First-principles data

According to PBEsol + Landauer transport, Ta at the (21-31) twin GB in Ru (hcp) (replacing Ru, 1.07 solute atoms per nm²) (remark: the same calculation in r2SCAN missed its lab check on pure metals' clean boundaries; may not be converged) has an excess specific resistance relative to the clean boundary of 0.031 fΩ m², a specific resistance of 0.798 fΩ m², an average electron reflection coefficient of 54.6 % and a Landauer conductance per unit area of 0.6850 ×10¹⁵ S/m².

At the PBEsol + Landauer transport level, interstitially dissolved C at the 61.9° Σ17 asymmetric boundary between (1 -5 5) and (-7 -1 1) grain faces in bcc Mo (site no. 1 of 64 in order of increasing energy from a machine-learning potential, 0.71 solutes per nm²) (remark: the same calculation in r2SCAN missed its lab check on pure metals' clean boundaries) shows an excess specific resistance relative to the clean boundary of 0.064 fΩ m², a specific resistance of 0.963 fΩ m², a R̄ (incident from (1 -5 5) grain) of 53.3 %, a R̄ (incident from (-7 -1 1) grain) of 55.7 % and a Landauer conductance per unit area of 0.5658 ×10¹⁵ S/m².

At the r²SCAN + Landauer transport level, S at an asymmetric GB (Σ75, 52.2°, (3 -4 0)/(2 -11 10)) in RuAl (CsCl prototype) (lowest arrangement found, 3.0 solute atoms per nm²) (remark: this method missed its lab check on pure metals' clean boundaries; the solute changed the boundary's structure) shows an excess specific resistance relative to the clean boundary of 0.323 fΩ m², a specific resistance of 1.66 fΩ m², a R̄ (incident from (3 -4 0) grain) of 69.3 %, a R̄ (incident from (2 -11 10) grain) of 69.4 % and a Landauer conductance per unit area of 0.4168 ×10¹⁵ S/m².

According to PBEsol + Landauer transport, B-decorated Σ5 (210)[001] symmetric tilt GB in face-centred cubic Cu (interstitial segregant, 3.5 atoms/nm² of boundary) (remark: the same calculation in r2SCAN missed its lab check on pure metals' clean boundaries; may not be converged) has an excess specific resistance relative to the clean boundary of 0.146 fΩ m², a specific resistance of 0.285 fΩ m², an average electron reflection coefficient of 24.9 % and a Landauer conductance per unit area of 0.8715 ×10¹⁵ S/m².